Simulation summary

1. ordered In0.6Ga0.4P (space group Imm2, No. 44), (100)-oriented surface, 8.0 Å thick film: r²SCAN calculated smallest direct gap 1.512 eV
2. WFe2Ni (space group P4/mmm, No. 123), Mn substitutional on Fe, sublattice concentration 1/16: SevenNet-l3i5 (machine-learned potential) substitution energy 0.1 eV
3. SrMg2In6 (space group Immm, No. 71), (100)-oriented surface, 8.9 Å thick film: PBEsol work function 3.8 eV
4. Mg2La3Al7 (space group R-3m), In substituting for Al (7-fold site), 1 in 28: TASK density of states within about 0.4 eV of the Fermi level 0.357 states/eV per atom
5. Ca2MgNi2 (space group Immm, No. 71), (100)-oriented surface, 6.2 Å thick film: r2SCAN+rVV10 calculated band gap 0.0 eV
6. La5Ir2Zn5, thin film exposing the (100) face, about 12 Å thick, orientation given in the ordered crystal's axes, with scandium in place of the outermost lanthanum: SG4 density of states within about 0.2 eV of the Fermi level 0.861 states/eV per atom
7. ordered ZnSe0.5S0.25Te0.25 (space group I-42m, No. 121): PBEsol electron effective mass 0.11 m_e
8. GaAl6PAs6 (space group R3m, No. 160), neutral As monovacancy (site 2 of 6), 42 atoms per supercell: PBEsol+D3(BJ) (remark: doubtful: the moment doesn't fit the electron count, so bands are partly filled on this k-mesh) net spin moment of the cell 0.751 μB, largest spin moment on one atom 0.184 μB
9. ordered W0.5Mo0.5S0.5Se1.5 (space group Pmm2, No. 25), Sb substitutional on S, sublattice concentration 1/8: mBEEF (remark: doubtful) net spin moment of the cell 0.251 μB, largest spin moment on one atom 0.060 μB
10. calcium titanate (CaTiO3) (space group R-3, No. 148), N substitutional on O, sublattice concentration 1/24: r2SCAN+D3(BJ)-ATM (remark: doubtful) calculated widest gap near the Fermi level 2.165 eV [lab value: undoped CaTiO3 (Pnma): band gap = 3.4 eV (ceramic, approximate)]
11. La4Ga3Sn (space group Pmm2, No. 25), Cd substitutional on Ga (site 1 of 3), sublattice concentration 1/12: PET-OMAD-S (machine-learned potential) substitution energy 0.7 eV
12. ZrSnSe4 (space group P2/c, No. 13), 2D slab, 2 monolayers: HSE06+D3 electron affinity 5.4 eV
13. ordered Hg0.75Zn0.25S, thin film exposing the (010) face, about 8 Å thick, orientation given in the ordered crystal's axes, with selenium in place of the outermost sulfur: PBEsol mean distance to the nearest neighbour 2.409 Å, height between the outermost atoms 7.060 Å, distance from a replaced site to the nearest atom of the rest of the film 2.379 Å
14. VAu3 (space group P63/mmc), (0001) surface, 9.2 Å film: r²SCAN (remark: not the ground state) magnetic moment 0.8 μB/atom
15. BaSiSe3 (space group C2/m, No. 12): HSE06 electron effective mass 0.71 m_e
16. Ti2CrCo (space group P4/mmm, No. 123): PBEsol formation energy -0.2 eV/atom
17. Ba2MgGe2O7 (space group P-421m, No. 113): vdW-DF2 calculated band gap 3.7 eV
18. LaScZn2 (space group P4/mmm, No. 123), (110)-oriented surface, 7.3 Å thick film: PBEsol density of states within about 0.2 eV of the Fermi level 1.009 states/eV per atom
19. Sb3AsS6, 2D slab: PBEsol (remark: doubtful) ionization potential 5.4 eV
20. BiAs3Se6 (space group P21/m, No. 11), (010)-oriented surface, 3.8 Å thick film: PBEsol electron affinity 4.0 eV
21. ordered Cs0.5Rb0.5CdP (space group P-3m1, No. 164), (11-20)-oriented surface, 6.6 Å thick film: r²SCAN calculated band gap 1.0 eV
22. ordered Sn0.6Ge0.1Si0.3 (space group R3m, No. 160), neutral Si monovacancy (next to 3 Si and 1 Sn), supercell size: 30 atoms, reference: pure elements: TPSS (remark: doubtful: it includes the strain energy of another functional's geometry) formation energy 1.3 eV
23. CuAl6 (space group I4/mmm, No. 139), (101)-oriented surface, 8.4 Å thick film: r²SCAN density of states within about 0.2 eV of the Fermi level 0.375 states/eV per atom
24. NbVB2 (space group Pm, No. 6): PET-MAD-S 1.6 (machine-learned potential) energy of mixing from NbB and VB in the Cmcm structure 64.38 meV/atom
25. Mg2LaAu4Zn (space group R-3m, No. 166), (10-10)-oriented surface, 5.2 Å thick film: HSE06 density of states within about 0.2 eV of the Fermi level 0.402 states/eV per atom
26. Ca3NiAl3Si2 (space group P-62m, No. 189), (10-10)-oriented surface, 5.9 Å thick film: PET-OMat-S (machine-learned potential) surface energy 1.1 J/m2
27. Ti2TaNbC3 (space group R3m): r²SCAN volume 12 Å³/atom
28. ScNi5Al4 (space group P4/mmm), Ag substituting for Ni (14-fold site), 1 in 20: TM (remark: doubtful: it includes the strain energy of another functional's geometry) substitution energy 1.6 eV
29. CaS2O6 (space group R3, No. 146), 2D slab, 1L: rVV10 cleavage energy 0.1 J/m2
30. WMo7 (space group R-3m), Mn substituting for Mo (site 1 of 3), 1 in 28: MS-B86bl (remark: doubtful: it includes the strain energy of another functional's geometry) substitution energy 0.4 eV
31. Sc5Co4Sn (space group P4/mmm, No. 123), (110)-oriented surface, 8.7 Å thick film: HSE06 (remark: doubtful) work function 3.8 eV
32. Sr6HfO8 (space group Fm-3m, No. 225): PBEsol longitudinal speed of sound in a polycrystal 5.659 km/s, transverse speed of sound in a polycrystal 3.311 km/s, elastic Debye temperature 424.6 K